Simulation summary

According to PBEsol ΔSCF on HSE06 geometries, a Si atom (bonded to 3 Si at 2.35 to 2.41 Å; 0.0 Å from the defect's centre; 0.9 Å into the Si from the interface) at a Si dangling bond (backed by three Si, a model of the Pb1 centre) (charge -1; 0.9 Å into the Si from the interface) in a stack of SiO2 on (001) silicon (model 2) (remark: atoms' shifts narrowly missed their lab check; one small model of the interface; the frozen core made Si's shifts 12% too large in test molecules) has a Si 2p BE shift vs. the same atom without the defect of -1.43 eV, an initial-state component of the Si 2p CLS vs. the same atom in the defect-free cell of -1.10 eV and a final-state contribution to the Si 2p core-level shift relative to the same atom without the defect of -0.33 eV.